Computed values

At the r2SCAN level, BaZn2(PO4)2 in C2, no. 5 (no spin) shows a ΔEf of -2.5 eV/atom.
At the r²SCAN+U level, Ag3Ni2F7 in Cm, no. 8 shows a calculated direct gap Eg^dir of 1.94 eV.
According to HSEsol, chalcopyrite AgAlS2 has a net magnetization of 0.0 Bohr magnetons per atom.
At the r²SCAN+U level, CsMn2GaO6 in Cmcm shows an atomic volume of 15 Å³/atom.